Crystal & Space group & System & Method & Lowest optical phonon at the zone centre (negative if imaginary) [cm⁻¹] \\
\hline
orthorhombic GeSiC & Imm2 & uniaxial ε_[100] = +3%, ε$_{⊥}$ = 0 & DFT (PBEsol) & 121.8 \\